r2SCAN with HSE06 band edges run on HZO (HfZrO4) [Cmmm], Be at the Hf position (Be_Hf), best-case growth conditions for incorporation, μ_Be = -4.85 eV and μ_Hf = -9.21 eV with the elemental standard states as zero (remark: the host itself is unstable; the chemical potentials are unsure; not checked against measurements) finished: E_form at the VBM (q = +2) = 2.81 eV, E_form at the VBM (q = +1) = 3.82 eV, E_form at the VBM (q = -2) = 6.95 eV, energy of defect formation with the Fermi level at the gap centre = 1.65 eV